[HSE06 on r²SCAN geometries] non-crystalline Ga-Zn oxide of metal composition Ga:Zn = 1:5, O atom (bonded to 2 Ga and 1 Zn; 3.49 Å from the defect) at an O vacancy holding one H (charge -1; as H on metal; the missing O was bonded to 1 Ga and 3 Zn; nearest metals Zn at 1.6 Å, Zn at 2.2 Å, Zn at 2.2 Å, Ga at 2.3 Å and Zn at 3.3 Å) (remark: such values missed their lab check; a learned potential made the glass; it may ionize in a larger cell; metals trap two of the electrons, and in HSE06 such forms are almost never as stable as charge +1): ¹⁷O C_Q = 4.75 MHz
[DFT (r2SCAN)] non-crystalline In-Zn oxide of metal composition In:Zn = 2:1, O atom (bonded to 3 In and 1 Zn; 3.00 Å from the defect) at interstitial H (charge +1; as a hydroxyl; nearest metals Zn at 2.4 Å, In at 2.6 Å, In at 2.8 Å, In at 2.8 Å and In at 3.4 Å) (remark: such values missed their lab check; a learned potential made the glass; includes a lasting rearrangement of the glass): ¹⁷O C_Q = -2.77 MHz, asymmetry η_Q of the quadrupole coupling tensor = 0.72